orthorhombic LaMn2NSi (Cmcm), (100) face, 3.8 Å thick
functional: DFT-PBEsol
remark: not the ground state
DOS near EF (about ±0.2 eV): 0.587 states/eV per atom
maximum site-projected spin moment: 1.783 Bohr magnetons

orthorhombic Au7In2Sb2Zn (Fmmm), Cu dopant on an Au site (6-fold site), substituted fraction x = 1/14
functional: DFT-r2SCAN
substitution energy E_sub: 0.57 eV

Ti4SnN2O (Amm2)
functional: DFT-PBEsol
DOS near EF (about ±0.4 eV): 0.514 states/eV per atom

Ga5BAs6 (P1), Sb substituting for As (site 5 of 6), 1 in 24
functional: DFT-HSE06
calculated maximum bandgap in the neighbourhood of the Fermi energy: 1.052 eV
calculated highest occupied to lowest unoccupied eigenvalue gap: 1.052 eV

orthorhombic As3Ga5InP3 (Pmm2), neutral O interstitial defect, supercell size: 24 atoms
functional: DD-r2SCANH
calculated maximum bandgap in the neighbourhood of the Fermi energy: 1.771 eV
calculated highest occupied to lowest unoccupied eigenvalue gap: 1.771 eV

tetragonal ordered Zr3In0.75Ga0.25 (P4/mmm), neutral Zr-site vacancy (site 2 of 5), 32-atom simulation cell, with respect to the elemental phases
functional: MACE-MPA-0 (machine-learned potential)
energy of formation: 1.55 eV

orthorhombic Al3In2P3Sb2 (Imm2)
functional: PET-OMat-S (machine-learned potential)
polycrystalline P-wave velocity: 4.990 km s⁻¹
transverse sound velocity vt of the polycrystalline aggregate: 2.819 km s⁻¹
Debye temperature (elastic): 313.6 K

monoclinic AsBaSb (P21/m)
functional: DFT-HSE06
DOS near EF (about ±0.4 eV): 0.257 states/eV per atom

rhombohedral Al4IrNiRh2 (R-3m)
functional: DFT-PBEsol
remark: without LO-TO splitting
ω_max(Γ): 349 cm⁻¹

TeAsCl (P63mc), sheet, 5 layers
functional: rVV10
cleaving energy: 0.82 J/m²

monoclinic GeSn2Te4 (C2/m)
functional: PET-OMAD-S (machine-learned potential)
formation energy: -0.15 eV atom⁻¹

Ba3NbTi2O9 (P-3m1), neutral Nb-on-Ba antisite (site 1 of 2), 30-atom cell
functional: DFT-PBEsol
DOS near EF (about ±0.4 eV): 0.311 states/eV per atom

Ca2Fe2Ge2N (C2/m), (010) surface, 7.9 Å film
functional: DFT-r2SCAN
nearest-neighbor distance averaged over all atoms: 2.105 Å
extent of the slab's atomic coordinates along the surface normal: 6.113 Å
minimum atomic pair distance r_min: 1.676 Å

YPdNiIn (F-43m), (110) surface, 7.0 Å film
functional: r2SCAN+rVV10
surface formation energy: 1.36 J/m²

monoclinic ordered CuTe0.5S0.5 (P21)
functional: DFT-r2SCAN
average volume per atom: 20.7 Å3/atom

double perovskite IrLa2NaO6, neutral Li interstitial defect, supercell size: 40 atoms
functional: HISS
calculated maximum bandgap in the neighbourhood of the Fermi energy: 1.302 eV
calculated highest occupied to lowest unoccupied eigenvalue gap: 1.262 eV
total spin magnetic moment of the cell: 7 Bohr magnetons
maximum site-projected spin moment: 1.129 Bohr magnetons

cubic SnTi3 (Pm-3m), La dopant on a Ti site, substituted fraction x = 1/24
functional: DFT-HSE06
DOS near EF (about ±0.4 eV): 0.877 states/eV per atom

rhombohedral CMn2Zn (R-3m), (11-20) face, 5.6 Å thick
functional: DFT-r2SCAN
DOS near EF (about ±0.2 eV): 0.554 states/eV per atom
electron spin polarization in an energy window around EF: -20.78 %
maximum site-projected spin moment: 3.333 Bohr magnetons

orthorhombic BaCaMnTe3 (Cmcm), neutral Mn on the Te site (6-fold site), 36-atom simulation cell, with respect to the elemental phases
functional: PET-OMat-S (machine-learned potential)
remark: not the ground state
energy of formation: 5.40 eV

TiTaWAl (F-43m), (110) surface, 6.7 Å film
functional: DFT-r2SCAN
DOS near EF (about ±0.2 eV): 0.593 states/eV per atom

tetragonal Br2Cl4GeRb2 (I4/mmm), neutral Cl-site vacancy, 36-atom simulation cell, with respect to the elemental phases
functional: r2SCAN+D3(BJ)-ATM
remark: doubtful: it includes the strain energy of another functional's geometry
energy of formation: 1.98 eV

monoclinic PbRb2S4Th (P2/m)
functional: DFT-r2SCAN
formation energy: -1.66 eV atom⁻¹

TaNb2Ru5 (Pbam), (100) surface, 13.5 Å film
functional: BEEF-vdW
remark: doubtful: it includes the strain energy of another functional's geometry
surface formation energy: 2.84 J/m²

rhombohedral AgF6Rb2Sc (R-3), Cd dopant on a Sc site, substituted fraction x = 1/4
functional: DFT-PBEsol
total spin magnetic moment of the cell: 0.996 Bohr magnetons
maximum site-projected spin moment: 0.207 Bohr magnetons